Simulation summary

compound & system & theory & remark & result \\
\hline
non-crystalline HfO₂ with 6.7 surface OH groups per square nanometer & HfCl4 adsorbed on a full inhibitor layer of acetylacetone (enol) (bound by Hacac + OH* → C5H7O2* + H2O; 3.3 per nm²), less one molecule per cell,, slab cell with a surface area of 1.19 nm² & rev-vdW-DF2//r2SCAN+rVV10 & not checked against measurements; one patch of a glass that a learned potential made & non-dissociative adsorption energy (negative if bound) -0.97 eV \\
clean (110) surface of tungsten & reaction Y(MeCp)3 → C18H20Y* + H* (by C-H scission; Y(MeCp)3 = tris(methylcyclopentadienyl)yttrium) at a full inhibitor layer of aniline (bound by aniline → C6H6N* + ½ H2; 2.7 per nm²), 1.48 nm² surface unit cell, gas-phase pressure of 10 Pa & transition-state theory on optB88-vdW//r2SCAN+rVV10 & not checked against measurements; assumes that the H is carried off; the inhibitors move aside, over an unknown barrier; with estimated vibrations & log10(net TOF / s⁻¹) at 150 °C, without competing reactions -0.8; log10(net TOF / s⁻¹) at 250 °C, without competing reactions -1.2; log10(net TOF / s⁻¹) at 350 °C, without competing reactions -1.4 \\
methylated amorphous SiO₂ as a model for SiOCH, with 2.8 Si–CH₃ nm⁻² and 1.4 OH nm⁻² & reaction [C2H3O2]* + CoCp(CO)2 → [C2H3O2]Co(C5H5)(CO)* + CO (CoCp(CO)2 = dicarbonyl(cyclopentadienyl)cobalt) at a full inhibitor layer of acetic acid (bound by AcOH + OH* → C2H3O2* + H2O; 0.7 per nm²), 1.45 nm² surface unit cell, gas-phase pressure of 10 Pa & transition-state theory on optB88-vdW//r2SCAN+rVV10 & not checked against measurements; one patch of a glass that a learned potential made; the slab may have a lower form; with estimated vibrations & log10(net TOF / s⁻¹) at 150 °C, without competing reactions -16.7; log10(net TOF / s⁻¹) at 250 °C, without competing reactions -13.7; log10(net TOF / s⁻¹) at 350 °C, without competing reactions -11.6 \\
bare (100) face of TiN & reaction MoCl5 → MoCl4* + Cl* at a full inhibitor layer of imidazole (bound by imidazole → C3H3N2* + ½ H2; 3.9 per nm²), slab cell with a surface area of 1.78 nm² & optB88-vdW//r2SCAN+rVV10 & not checked against measurements; from a constrained structure, not a true saddle & transition-state level, with the zero of energy at the separated reactants -1.81 eV; ETS(inhibited) − ETS(uninhibited), each at its best site 3.26 eV \\
clean (0001) surface of ruthenium & reaction Ir(MeCp)(chd) → C12H14Ir* + H* (by C-H scission; Ir(MeCp)(chd) = (1,3-cyclohexadiene)(methylcyclopentadienyl)iridium), slab cell with a surface area of 1.01 nm² & rev-vdW-DF2//r2SCAN+rVV10 & not checked against measurements & adsorbed-product state energy with respect to the isolated reactants (with annealing of the surface) -3.39 eV \\